DFT results

According to r2SCAN, static, by perturbation theory, AlSiCN (Pmn2₁) has a maximum static SHG coefficient for parallel polarizations of 3.92 pm/V and a static powder d_eff of 2.48 pm/V.